First-principles data

When V$_{4}$Mn$_{2}$C$_{5}$ in No. 12 is calculated with DFT (r2SCAN), the net spin moment is 0.00 Bohr magnetons per atom.

We ran DFT (r2SCAN) on YScO2(O2) in P-1 and found that its net spin moment is 0.00 Bohr magnetons per atom.

We ran DFT (r2SCAN) on Os$_{6}$PtB$_{7}$ in No. 187 and found that its net spin moment is 0.00 Bohr magnetons per atom.

We ran r2SCAN+rVV10 on BaMn2Sb2 in I4/mmm and found that its net spin moment is 0.00 Bohr magnetons per atom.

When indium zirconium tantalum nitride (InZrTaN4) in C2/m is calculated with DFT (r2SCAN), the net spin moment is 0.00 Bohr magnetons per atom.

When CdSn$_{2}$As$_{2}$ in No. 4 is calculated with r2SCAN+rVV10, the net spin moment is 0.00 Bohr magnetons per atom.

We ran r2SCANh on Rb$_{3}$Cu$_{2}$O$_{5}$ in No. 63 (remark: the magnetic order is undecided) and found that its net spin moment is 0.10 Bohr magnetons per atom.

We ran DFT (r2SCAN) on Pt$_{3}$AgO in No. 10 (remark: the magnetic order is undecided) and found that its net spin moment is 0.09 Bohr magnetons per atom.

When Mn$_{5}$Fe$_{2}$S$_{8}$ in No. 3 is calculated with DFT (r2SCAN), the net spin moment is 0.33 Bohr magnetons per atom.

We ran DFT (r2SCAN) on Mo$_{6}$AgC in No. 107 (remark: the magnetic order is undecided) and found that its net spin moment is 0.01 Bohr magnetons per atom.

When Ni$_{2}$C in No. 166 is calculated with DFT (r2SCAN) (remark: the magnetic order is undecided), the net spin moment is 0.43 Bohr magnetons per atom.

We ran DFT (r2SCAN) on GeSi$_{2}$H in No. 2 and found that its net spin moment is 0.00 Bohr magnetons per atom.

We ran DFT (r2SCAN) on Mn3TeS2 in Ibam and found that its net spin moment is 0.00 Bohr magnetons per atom.

We ran r2SCAN+rVV10 on Nd$_{2}$Pd$_{3}$Sb$_{4}$ in No. 62 (remark: 4f moments left out) and found that its net spin moment is 0.00 Bohr magnetons per atom.

We ran DFT (r2SCAN) on SrLa$_{3}$SbSe$_{4}$ in No. 12 and found that its net spin moment is 0.00 Bohr magnetons per atom.

We ran r2SCAN+U on VB$_{2}$O$_{4}$ in No. 15 and found that its net spin moment is 0.00 Bohr magnetons per atom.

We ran DFT (r2SCAN) on YFeC in No. 131 and found that its net spin moment is 0.00 Bohr magnetons per atom.

When MgScN in No. 129 is calculated with r2SCAN+rVV10, the net spin moment is 0.00 Bohr magnetons per atom.

When Na$_{3}$Os$_{3}$Mo$_{5}$O$_{24}$ in No. 146 is calculated with r2SCAN+U (remark: the magnetic order is undecided), the net spin moment is 0.03 Bohr magnetons per atom.

We ran r2SCAN+rVV10 on TbSn3Bi5 intermetallic in P2/m (remark: 4f moments left out) and found that its net spin moment is 0.00 Bohr magnetons per atom.

When HfSbPS6 in P21/c is calculated with r2SCAN+rVV10, the net spin moment is 0.00 Bohr magnetons per atom.

When La$_{4}$Y$_{2}$O$_{9}$ in No. 12 is calculated with DFT (r2SCAN), the net spin moment is 0.00 Bohr magnetons per atom.

We ran r2SCAN+rVV10 on BaCrSb in No. 129 and found that its net spin moment is 0.00 Bohr magnetons per atom.

We ran r2SCANh on TeO$_{2}$F$_{2}$ in No. 14 and found that its net spin moment is 0.00 Bohr magnetons per atom.

We ran DFT (r2SCAN) on HfZr$_{3}$C$_{2}$ in No. 44 and found that its net spin moment is 0.00 Bohr magnetons per atom.

We ran DFT (r2SCAN) on BeBPSO$_{8}$ in No. 3 and found that its net spin moment is 0.00 Bohr magnetons per atom.

When Ni$_{3}$VO$_{5}$ in No. 11 is calculated with r2SCAN+U, the net spin moment is 0.33 Bohr magnetons per atom.

We ran r2SCAN+U on Zn$_{2}$GeO$_{4}$ in No. 122 and found that its net spin moment is 0.00 Bohr magnetons per atom.

We ran DFT (r2SCAN) on TaBeB in No. 105 and found that its net spin moment is 0.00 Bohr magnetons per atom.

When MoCo$_{3}$Ni$_{3}$ in No. 99 is calculated with DFT (r2SCAN) (remark: the magnetic order is undecided), the net spin moment is 0.80 Bohr magnetons per atom.

When Ba$_{2}$Y$_{2}$S$_{5}$ in No. 26 is calculated with DFT (r2SCAN), the net spin moment is 0.00 Bohr magnetons per atom.

We ran DFT (r2SCAN) on SrAg$_{3}$GaSe$_{4}$ in No. 111 and found that its net spin moment is 0.00 Bohr magnetons per atom.